the reaction Rh(MeCp)(chd)(g) + 6 NH3(g) → Rh(s) + C6H6(g) + 6 HCN(g) + 21/2 H2(g) (chd: 1,3-cyclohexadiene) was studied in rev-vdW-DF2 (remark: this method missed its lab check, putting depositions too far uphill), where its ΔE_rxn (electronic) equals 12.55 eV, its Gibbs free energy change at 200 °C for gaseous reactants and products each at 1 bar equals 3.39 eV, its Gibbs free energy change at 300 °C for gaseous reactants and products each at 1 bar equals 1.99 eV and its Gibbs free energy change at 400 °C for gaseous reactants and products each at 1 bar equals 0.56 eV.

Within r²SCAN+rVV10//rev-vdW-DF2, the reaction 1/2 [CoCl2]2(g) + SiH4(g) → Co(s) + SiCl2(g) + 2 H2(g) (remark: this method missed its lab check, putting depositions too far uphill) is found to have a ΔE_rxn (electronic) of -0.11 eV, a Gibbs free energy change at 200 °C for gaseous reactants and products each at 1 bar of -0.98 eV, a Gibbs free energy change at 300 °C for gaseous reactants and products each at 1 bar of -1.14 eV and a Gibbs free energy change at 400 °C for gaseous reactants and products each at 1 bar of -1.30 eV.

the reaction Ir(MeCp)(chd)(g) + 6 NH3(g) → Ir(s) + C6H6(g) + 6 HCN(g) + 21/2 H2(g) (chd: 1,3-cyclohexadiene) was studied in RPBE//rev-vdW-DF2 (remark: this method missed its lab check, putting depositions too far uphill), where its ΔE_rxn (electronic) equals 11.18 eV, its Gibbs free energy change at 200 °C for gaseous reactants and products each at 1 bar equals 2.00 eV, its Gibbs free energy change at 300 °C for gaseous reactants and products each at 1 bar equals 0.59 eV and its Gibbs free energy change at 400 °C for gaseous reactants and products each at 1 bar equals -0.85 eV.

Within optB88-vdW//rev-vdW-DF2, the reaction ZrCl4(g) + 2 SiCl4(g) + 6 H2(g) → ZrSi2(s) + 12 HCl(g) (remark: this method missed its lab check, putting depositions too far uphill) is found to have a ΔE_rxn (electronic) of 10.17 eV, a Gibbs free energy change at 200 °C for gaseous reactants and products each at 1 bar of 7.96 eV, a Gibbs free energy change at 300 °C for gaseous reactants and products each at 1 bar of 7.49 eV and a Gibbs free energy change at 400 °C for gaseous reactants and products each at 1 bar of 7.02 eV.

Within optB88-vdW//rev-vdW-DF2, the reaction NiCp(NO)(g) + 22/5 O2(g) → Ni(s) + 4 CO2(g) + CO(g) + 17/10 H2(g) + 1/2 N2(g) + 4/5 H2O(g) (remark: this method missed its lab check, putting depositions too far uphill) is found to have a ΔE_rxn (electronic) of -19.22 eV, a Gibbs free energy change at 200 °C for gaseous reactants and products each at 1 bar of -21.02 eV, a Gibbs free energy change at 300 °C for gaseous reactants and products each at 1 bar of -21.34 eV and a Gibbs free energy change at 400 °C for gaseous reactants and products each at 1 bar of -21.67 eV.

the reaction MoCp(CO)2(NO)(g) + 1/2 CH3CH(CH3)OH(g) → Mo(s) + 1/2 CpH(g) + 1/2 CH3C(CH3)O(g) + 5/8 CH2CHCCH(g) + 3/2 CO2(g) + 1/2 HCN(g) + 1/4 N2(g) was studied in rev-vdW-DF2 (remark: this method missed its lab check, putting depositions too far uphill), where its ΔE_rxn (electronic) equals 0.91 eV, its Gibbs free energy change at 200 °C for gaseous reactants and products each at 1 bar equals -0.95 eV, its Gibbs free energy change at 300 °C for gaseous reactants and products each at 1 bar equals -1.31 eV and its Gibbs free energy change at 400 °C for gaseous reactants and products each at 1 bar equals -1.66 eV.

Within RPBE//rev-vdW-DF2, the reaction 6 W(s) + chd(g) → 6 WC(s) + 4 H2(g) (chd: 1,3-cyclohexadiene) (remark: not checked against measurements) is found to have a ΔE_rxn (electronic) of -1.02 eV, a Gibbs free energy change at 200 °C for gaseous reactants and products each at 1 bar of -3.29 eV, a Gibbs free energy change at 300 °C for gaseous reactants and products each at 1 bar of -3.57 eV and a Gibbs free energy change at 400 °C for gaseous reactants and products each at 1 bar of -3.85 eV.

the reaction Ti(CH3CH(CH3)O)4(g) + 7/2 N2H4(g) → TiN(s) + 4 CH3C(CH3)O(g) + 6 NH3(g) was studied in RPBE//rev-vdW-DF2 (remark: this method missed its lab check, putting depositions too far uphill), where its ΔE_rxn (electronic) equals -3.32 eV, its Gibbs free energy change at 200 °C for gaseous reactants and products each at 1 bar equals -8.08 eV, its Gibbs free energy change at 300 °C for gaseous reactants and products each at 1 bar equals -8.95 eV and its Gibbs free energy change at 400 °C for gaseous reactants and products each at 1 bar equals -9.83 eV.

Within optB88-vdW//rev-vdW-DF2, the reaction CoCp(CO)2(g) + 2 SiH2Cl2(g) → CoSi2(s) + 5/2 C2H2(g) + 2 CO(g) + 4 HCl(g) (remark: this method missed its lab check, putting depositions too far uphill) is found to have a ΔE_rxn (electronic) of 8.59 eV, a Gibbs free energy change at 200 °C for gaseous reactants and products each at 1 bar of 4.48 eV, a Gibbs free energy change at 300 °C for gaseous reactants and products each at 1 bar of 3.71 eV and a Gibbs free energy change at 400 °C for gaseous reactants and products each at 1 bar of 2.93 eV.

Within rev-vdW-DF2, the reaction Ru(EtCp)2(g) + Al(C2H5)3(g) → RuAl(s) + 7/2 CH3CCH(g) + 19/4 C2H4(g) (remark: this method missed its lab check, putting depositions too far uphill) is found to have a ΔE_rxn (electronic) of 8.32 eV, a Gibbs free energy change at 200 °C for gaseous reactants and products each at 1 bar of 2.79 eV, a Gibbs free energy change at 300 °C for gaseous reactants and products each at 1 bar of 1.75 eV and a Gibbs free energy change at 400 °C for gaseous reactants and products each at 1 bar of 0.73 eV.

the reaction Cu(hfac)2(g) + SiH4(g) → Cu(s) + SiH3OC(CF3)(CHC(CF3)(O))(g) + Hhfac(g) (Hhfac: hexafluoroacetylacetone (enol), hfac: hexafluoroacetylacetonate) was studied in r²SCAN+rVV10//rev-vdW-DF2 (remark: this method missed its lab check, putting depositions too far uphill), where its ΔE_rxn (electronic) equals -1.05 eV, its Gibbs free energy change at 200 °C for gaseous reactants and products each at 1 bar equals -1.19 eV, its Gibbs free energy change at 300 °C for gaseous reactants and products each at 1 bar equals -1.24 eV and its Gibbs free energy change at 400 °C for gaseous reactants and products each at 1 bar equals -1.29 eV.

the reaction Ni(Me-amd)2(g) + 2 SiH2I2(g) → NiSi(s) + 2 CH3NC(CH3)NCH2(g) + SiI4(g) + 3 H2(g) (Me-amd: N,N'-dimethylacetamidinate) was studied in optB88-vdW//rev-vdW-DF2 (remark: this method missed its lab check, putting depositions too far uphill), where its ΔE_rxn (electronic) equals 0.80 eV, its Gibbs free energy change at 200 °C for gaseous reactants and products each at 1 bar equals -1.26 eV, its Gibbs free energy change at 300 °C for gaseous reactants and products each at 1 bar equals -1.62 eV and its Gibbs free energy change at 400 °C for gaseous reactants and products each at 1 bar equals -1.98 eV.

the reaction TiI4(g) + Si2Cl6(g) + 5 H2(g) → TiSi2(s) + 6 HCl(g) + 4 HI(g) was studied in RPBE//rev-vdW-DF2 (remark: this method missed its lab check, putting depositions too far uphill), where its ΔE_rxn (electronic) equals 6.82 eV, its Gibbs free energy change at 200 °C for gaseous reactants and products each at 1 bar equals 4.55 eV, its Gibbs free energy change at 300 °C for gaseous reactants and products each at 1 bar equals 4.11 eV and its Gibbs free energy change at 400 °C for gaseous reactants and products each at 1 bar equals 3.67 eV.

Within optB88-vdW//rev-vdW-DF2, the reaction 54/5 CuAl(s) + Al(CH3CH(CH2)CH3)3(g) → 6/5 Cu9Al4(s) + 7/4 Al4C3(s) + 27/4 CH4(g) (remark: this method missed its lab check, putting depositions too far uphill) is found to have a ΔE_rxn (electronic) of -3.90 eV, a Gibbs free energy change at 200 °C for gaseous reactants and products each at 1 bar of -7.84 eV, a Gibbs free energy change at 300 °C for gaseous reactants and products each at 1 bar of -8.53 eV and a Gibbs free energy change at 400 °C for gaseous reactants and products each at 1 bar of -9.22 eV.

the reaction Zr(N(CH3)2)3Cp(g) + 2 [AlI3]2(g) + 13/2 H2(g) → ZrAl3(s) + AlHI2(g) + 3 CH3NCH2(g) + 5/2 C2H4(g) + 10 HI(g) was studied in r²SCAN+rVV10//rev-vdW-DF2 (remark: this method missed its lab check, putting depositions too far uphill), where its ΔE_rxn (electronic) equals 16.62 eV, its Gibbs free energy change at 200 °C for gaseous reactants and products each at 1 bar equals 10.61 eV, its Gibbs free energy change at 300 °C for gaseous reactants and products each at 1 bar equals 9.47 eV and its Gibbs free energy change at 400 °C for gaseous reactants and products each at 1 bar equals 8.36 eV.

Within optB88-vdW//rev-vdW-DF2, the reaction Sc(acac)3(g) + SiHCl3(g) → ScSi(s) + 9/2 C2H2(g) + 6 CO(g) + 5 H2(g) + 3 HCl(g) (acac: acetylacetonate) (remark: this method missed its lab check, putting depositions too far uphill) is found to have a ΔE_rxn (electronic) of 26.97 eV, a Gibbs free energy change at 200 °C for gaseous reactants and products each at 1 bar of 13.30 eV, a Gibbs free energy change at 300 °C for gaseous reactants and products each at 1 bar of 10.89 eV and a Gibbs free energy change at 400 °C for gaseous reactants and products each at 1 bar of 8.48 eV.

Within RPBE//rev-vdW-DF2, the conversion of 3 gaseous Ni(CO)4 and one gaseous Al(CH3)3 into solid Ni3Al, 12 gaseous CO and 3 gaseous CH3 (remark: this method missed its lab check, putting depositions too far uphill) is found to have a ΔE_rxn (electronic) of 11.30 eV, a Gibbs free energy change at 200 °C for gaseous reactants and products each at 1 bar of 3.37 eV, a Gibbs free energy change at 300 °C for gaseous reactants and products each at 1 bar of 1.88 eV and a Gibbs free energy change at 400 °C for gaseous reactants and products each at 1 bar of 0.42 eV.

Within RPBE//rev-vdW-DF2, Mo(C6H6)2(g) + Si2Cl6(g) + 3 H2(g) → MoSi2(s) + 2 C6H6(g) + 6 HCl(g) (remark: this method missed its lab check, putting depositions too far uphill) is found to have a ΔE_rxn (electronic) of 0.78 eV, a Gibbs free energy change at 200 °C for gaseous reactants and products each at 1 bar of -1.39 eV, a Gibbs free energy change at 300 °C for gaseous reactants and products each at 1 bar of -1.84 eV and a Gibbs free energy change at 400 °C for gaseous reactants and products each at 1 bar of -2.28 eV.

Within r²SCAN+rVV10//rev-vdW-DF2, the net reaction W(CO)6(g) + 6CH3OH(g) = W(s) + 12HCHO(g) (remark: this method missed its lab check, putting depositions too far uphill) is found to have a ΔE_rxn (electronic) of 10.31 eV, a Gibbs free energy change at 200 °C for gaseous reactants and products each at 1 bar of 6.00 eV, a Gibbs free energy change at 300 °C for gaseous reactants and products each at 1 bar of 5.30 eV and a Gibbs free energy change at 400 °C for gaseous reactants and products each at 1 bar of 4.60 eV.

the reaction Ti(CH3)2Cp2(g) + 4 SiH2I2(g) → TiSi(s) + SiI4(g) + 6 C2H4(g) + 2 SiI2(g) was studied in optB88-vdW//rev-vdW-DF2 (remark: this method missed its lab check, putting depositions too far uphill), where its ΔE_rxn (electronic) equals 3.50 eV, its Gibbs free energy change at 200 °C for gaseous reactants and products each at 1 bar equals 0.71 eV, its Gibbs free energy change at 300 °C for gaseous reactants and products each at 1 bar equals 0.08 eV and its Gibbs free energy change at 400 °C for gaseous reactants and products each at 1 bar equals -0.54 eV.

Within rev-vdW-DF2, the reaction Ti(CH3)2Cp2(g) → TiC(s) + 7 C(s) + 4 CH4(g) (remark: this method missed its lab check, putting depositions too far uphill) is found to have a ΔE_rxn (electronic) of -5.44 eV, a Gibbs free energy change at 200 °C for gaseous reactants and products each at 1 bar of -7.22 eV, a Gibbs free energy change at 300 °C for gaseous reactants and products each at 1 bar of -7.55 eV and a Gibbs free energy change at 400 °C for gaseous reactants and products each at 1 bar of -7.87 eV.

Within RPBE//rev-vdW-DF2, the reaction Hf(CH3)2Cp2(g) + 2 SiH2Cl2(g) → HfSi(s) + 2 CpH(g) + SiHCl3(g) + 1/2 C2H4(g) + CH4(g) + HCl(g) (remark: this method missed its lab check, putting depositions too far uphill) is found to have a ΔE_rxn (electronic) of 0.68 eV, a Gibbs free energy change at 200 °C for gaseous reactants and products each at 1 bar of -0.85 eV, a Gibbs free energy change at 300 °C for gaseous reactants and products each at 1 bar of -1.17 eV and a Gibbs free energy change at 400 °C for gaseous reactants and products each at 1 bar of -1.49 eV.

Within rev-vdW-DF2, the reaction 9/13 ZrAl3(s) + Al(CH3)3(g) → 10/13 Al4C3(s) + 9/13 ZrC(s) + 9/2 H2(g) (remark: this method missed its lab check, putting depositions too far uphill) is found to have a ΔE_rxn (electronic) of 0.05 eV, a Gibbs free energy change at 200 °C for gaseous reactants and products each at 1 bar of -2.14 eV, a Gibbs free energy change at 300 °C for gaseous reactants and products each at 1 bar of -2.42 eV and a Gibbs free energy change at 400 °C for gaseous reactants and products each at 1 bar of -2.72 eV.

the reaction 13/2 [Al(N(CH3)2)3]2(g) + 12 Ti(CH3)Cl3(g) → Ti3Al(s) + 12 Al(N(CH3)2)2(CH3)(g) + 9 TiCl4(g) + 15 CH3NCH2(g) + 15/2 H2(g) was studied in r²SCAN+rVV10//rev-vdW-DF2 (remark: this method missed its lab check, putting depositions too far uphill), where its ΔE_rxn (electronic) equals 36.58 eV, its Gibbs free energy change at 200 °C for gaseous reactants and products each at 1 bar equals 13.99 eV, its Gibbs free energy change at 300 °C for gaseous reactants and products each at 1 bar equals 9.89 eV and its Gibbs free energy change at 400 °C for gaseous reactants and products each at 1 bar equals 5.81 eV.

Within rev-vdW-DF2, the reaction 2 HfSi(s) + SiH2I2(g) → 3/2 HfSi2(s) + 1/2 HfI4(g) + H2(g) (remark: this method missed its lab check, putting depositions too far uphill) is found to have a ΔE_rxn (electronic) of -0.69 eV, a Gibbs free energy change at 200 °C for gaseous reactants and products each at 1 bar of -0.93 eV, a Gibbs free energy change at 300 °C for gaseous reactants and products each at 1 bar of -0.97 eV and a Gibbs free energy change at 400 °C for gaseous reactants and products each at 1 bar of -1.02 eV.

Within r²SCAN+rVV10//rev-vdW-DF2, the reaction Ni(dmap)2(g) + 9/2 AlH3(N(CH3)3)(g) → NiAl3(s) + 3/2 AlH2(dmap)(g) + 1/2 Hdmap(g) + 9/2 N(CH3)3(g) + 5 H2(g) (Hdmap: 1-dimethylamino-2-propanol, dmap: 1-dimethylamino-2-propoxide) (remark: this method missed its lab check, putting depositions too far uphill) is found to have a ΔE_rxn (electronic) of -3.32 eV, a Gibbs free energy change at 200 °C for gaseous reactants and products each at 1 bar of -7.25 eV, a Gibbs free energy change at 300 °C for gaseous reactants and products each at 1 bar of -8.02 eV and a Gibbs free energy change at 400 °C for gaseous reactants and products each at 1 bar of -8.79 eV.

the reaction Ru(chd)(CO)3(g) + 3 H2O(g) → Ru(s) + C6H6(g) + 3 CO2(g) + 4 H2(g) (chd: 1,3-cyclohexadiene) was studied in r²SCAN+rVV10//rev-vdW-DF2 (remark: this method missed its lab check, putting depositions too far uphill), where its ΔE_rxn (electronic) equals 0.66 eV, its Gibbs free energy change at 200 °C for gaseous reactants and products each at 1 bar equals -2.15 eV, its Gibbs free energy change at 300 °C for gaseous reactants and products each at 1 bar equals -2.59 eV and its Gibbs free energy change at 400 °C for gaseous reactants and products each at 1 bar equals -3.03 eV.

Within RPBE//rev-vdW-DF2, the reaction 2 Ni(iPr-amd)2(g) + 6 Al(CH3)2Cl(g) → Ni2Al3(s) + 3 Al(CH3)Cl2(g) + 2 HiPr-amd(g) + 2 CH3CHCH2(g) + 2 CH3CCH(g) + 2 CH3CN(g) + 7/2 C2H2(g) + 2 HCN(g) + 12 H2(g) (HiPr-amd: N,N'-diisopropylacetamidine, iPr-amd: N,N'-diisopropylacetamidinate) (remark: this method missed its lab check, putting depositions too far uphill) is found to have a ΔE_rxn (electronic) of 15.95 eV, a Gibbs free energy change at 200 °C for gaseous reactants and products each at 1 bar of -0.35 eV, a Gibbs free energy change at 300 °C for gaseous reactants and products each at 1 bar of -3.11 eV and a Gibbs free energy change at 400 °C for gaseous reactants and products each at 1 bar of -5.90 eV.

Within r²SCAN+rVV10//rev-vdW-DF2, the reaction 5 MoF5(g) + 34/3 SiH3CH3(g) → Mo5Si3(s) + 25/3 SiF3CH3(g) + 31/2 H2(g) + 3 CH4(g) (remark: this method missed its lab check, putting depositions too far uphill) is found to have a ΔE_rxn (electronic) of -36.83 eV, a Gibbs free energy change at 200 °C for gaseous reactants and products each at 1 bar of -40.79 eV, a Gibbs free energy change at 300 °C for gaseous reactants and products each at 1 bar of -41.56 eV and a Gibbs free energy change at 400 °C for gaseous reactants and products each at 1 bar of -42.37 eV.

Within rev-vdW-DF2, the reaction Ni(CH2CHCH2)Cp(g) + AlI3(g) → NiAl(s) + CpH(g) + 1/2 CH2CHCHCH2(g) + 1/2 C2H2(g) + 3/2 I2(g) (remark: this method missed its lab check, putting depositions too far uphill) is found to have a ΔE_rxn (electronic) of 2.25 eV, a Gibbs free energy change at 200 °C for gaseous reactants and products each at 1 bar of 1.21 eV, a Gibbs free energy change at 300 °C for gaseous reactants and products each at 1 bar of 1.01 eV and a Gibbs free energy change at 400 °C for gaseous reactants and products each at 1 bar of 0.81 eV.

Within r²SCAN+rVV10//rev-vdW-DF2, the reaction 9/2 [Cu(iPr-amd)]2(g) + 9 [Al(CH3)2Cl]2(g) → Cu9Al4(s) + 9 Al(iPr-amd)Cl2(g) + 5 Al(CH3)3(g) + 21 CH3(g) (iPr-amd: N,N'-diisopropylacetamidinate) (remark: this method missed its lab check, putting depositions too far uphill) is found to have a ΔE_rxn (electronic) of 24.12 eV, a Gibbs free energy change at 200 °C for gaseous reactants and products each at 1 bar of 5.97 eV, a Gibbs free energy change at 300 °C for gaseous reactants and products each at 1 bar of 2.66 eV and a Gibbs free energy change at 400 °C for gaseous reactants and products each at 1 bar of -0.61 eV.

Within r²SCAN+rVV10//rev-vdW-DF2, the reaction Cu(P(CH3)3)(acac)(g) + [AlI3]2(g) + 2 H2(g) → CuAl(s) + Al(acac)I2(g) + P(CH3)3(g) + 4 HI(g) (acac: acetylacetonate) (remark: this method missed its lab check, putting depositions too far uphill) is found to have a ΔE_rxn (electronic) of 1.80 eV, a Gibbs free energy change at 200 °C for gaseous reactants and products each at 1 bar of 0.32 eV, a Gibbs free energy change at 300 °C for gaseous reactants and products each at 1 bar of 0.05 eV and a Gibbs free energy change at 400 °C for gaseous reactants and products each at 1 bar of -0.21 eV.